Computed values

Mg₂Al₂Te₂Se₃ (P3̄m1, No. 164), conduction electrons
functional: HSE06 + spin-orbit coupling
thermopower at 900 K for a doping level of 1e+18 cm⁻³: -654 uV/K
thermopower at 900 K for a doping level of 1e+19 cm⁻³: -456 uV/K
thermopower at 900 K for a doping level of 1e+20 cm⁻³: -262 uV/K
thermopower at 900 K for a doping level of 1e+21 cm⁻³: -98 uV/K